Calculated properties

compound & space group & functional & calculated G₀W₀ quasiparticle gap (excitonic effects neglected) [eV] \\
\hline
(As2F2)(AsCl3)6 & P-1, #2 & G0W0@r2SCAN, before the exciton & 4.73 \\
Lu2O3 (lutetium(III) oxide) & Ia-3, #206 & G0W0@r2SCAN, before the exciton & 5.89 \\
Cd2GaF7 & Pnma, #62 & G0W0@r2SCAN, before the exciton & 7.42 \\
Si3O6At & C2/m & G0W0@r2SCAN, before the exciton & 4.39 \\